Calculated properties

| Crystal | Symmetry | Theory | Remark | LaCoSnN–LaFeSnN mixing energy (P4/nmm endmembers as reference) [meV per atom] |
|---|---|---|---|---|
| La2FeCoSn2N2 | P-4m2 | MACE-MPA-0 (machine-learned potential) | - | 18.79 |
| La4Fe3CoSn4N4 | I-42m | SOGGA | doubtful: it includes the strain energy of another functional's geometry | 10.17 |